Computed values

intermetallic VMnCoPd [Pmmm], in the VMnCoNi lattice by DFT-PBEsol (remark: doubtful) -> average nearest-neighbour interatomic distance 2.470 Å, average of the 12 shortest interatomic distances from the Pd site 2.484 Å